{"compound": "cesium silver fluoride Cs₂AgF₃", "space_group": "Immm, no. 71", "method": "HSE06 hybrid DFT", "calculated lowest direct band-gap energy E_dir [eV]": 4.135}
{"compound": "Rh2AlSi2", "space_group": "P-3m1", "method": "OFR2", "E_form [eV per atom]": -0.7}
{"compound": "V3Fe", "space_group": "Pm-3n", "system": "-0.75% biaxial strain in the (001) plane", "method": "PET-OMat-S (machine-learned potential)", "softest optical mode frequency at q = 0 (negative if unstable) [cm^-1]": 181.7}
{"compound": "LiSc2O3H", "space_group": "Immm", "method": "MACE-MPA-0 (machine-learned potential)", "softest optical mode frequency at q = 0 (negative if unstable) [cm^-1]": 118.4}
{"compound": "Fr3CsCuBr3", "space_group": "Amm2", "method": "r2SCAN meta-GGA", "remark": "doubtful", "reciprocal of the direction-averaged inverse hole effective mass [m_0]": 2.107}
{"compound": "CeScSi", "space_group": "I4/mmm", "system": "-3% biaxial strain in the (001) plane, other dimensions held", "method": "GGA-PBEsol", "softest optical mode frequency at q = 0 (negative if unstable) [cm^-1]": 56.34}
{"compound": "Hf₃Ag₂AuZn₆ intermetallic", "space_group": "Immm, no. 71", "method": "r2SCAN meta-GGA", "mean density of states in a window of roughly ±0.4 eV centred on E_F [states/eV per atom]": 0.387, "G_VRH [GPa]": 36.96, "E_Hill [GPa]": 100.9, "highest Γ-point phonon frequency of the simulation cell [cm^-1]": 203.2, "enthalpy of mixing ΔH_mix from the Fm-3m end members HfAgZn₂ and HfAuZn₂ [meV/atom]": -1.033, "Poisson's ratio (Voigt–Reuss–Hill average)": 0.364}
{"compound": "Bi2O2S", "space_group": "P-3m1", "system": "+2% biaxial strain in the (0001) plane", "method": "AM05", "total energy per atom referenced to zero strain [meV/atom]": 6.268, "average in-plane normal stress (+ tensile, − compressive) [GPa]": 2.762}
{"compound": "Zr₄RuCu intermetallic", "space_group": "Cmmm, no. 65", "method": "HSE06 hybrid DFT", "mean density of states in a window of roughly ±0.2 eV centred on E_F [states/eV per atom]": 0.505, "G_VRH [GPa]": 60.35, "E_Hill [GPa]": 157.2, "Poisson's ratio (Voigt–Reuss–Hill average)": 0.303, "polycrystalline longitudinal elastic wave velocity v_l [km/s]": 5.276, "transverse acoustic velocity v_T in polycrystalline form [km/s]": 2.805}
{"compound": "Ti₂Cd intermetallic", "space_group": "I4/mmm, no. 139", "system": "with the lattice vectors of Ti₂Ir", "method": "BEEF-vdW", "softest optical mode frequency at q = 0 (negative if unstable) [cm^-1]": 212.9}
{"compound": "TlAsTe₂", "space_group": "R3m, no. 160", "method": "DFT-LDA", "remark": "doubtful: the gap is so narrow that the bands may be crossed or inverted", "calculated lowest direct band-gap energy E_dir [eV]": 0.393}
{"compound": "HfZrTiTeS5", "space_group": "P1", "method": "rVV10", "remark": "doubtful", "conduction-band effective mass [m_0]": 0.69}
{"compound": "Zr₃MoRh₂ intermetallic", "space_group": "P4/mmm, no. 123", "method": "TPSS", "mean density of states in a window of roughly ±0.2 eV centred on E_F [states/eV per atom]": 0.671}
{"compound": "RuCu₈ intermetallic", "space_group": "I4/mmm, no. 139", "method": "MACE-MPA-0 (machine-learned potential)", "bulk modulus K [GPa]": 145}
{"compound": "GeAlSbSe", "space_group": "P3m1, no. 156", "method": "SevenNet-l3i5+D3(BJ) (machine-learned potential)", "C44 [GPa]": 7.62, "Poisson's ratio (Voigt–Reuss–Hill average)": 0.233}
{"compound": "Sn3Ge4C", "space_group": "P3m1", "method": "SevenNet-0 (machine-learned potential)", "remark": "doubtful: it relaxed to a cell whose proportions differ from the given one's by over 8%; without LO-TO splitting", "highest optical phonon frequency at Γ [cm^-1]": 491}